monoclinic hafnium dioxide, barium-lithium pair (Ba(Hf)–Li(i))
functional: HSE06
remark: some electrons of Li_i(-1) may be the host's own
Eb (energy released on pairing) for n-type limit, EF = Ec: 0.18 eV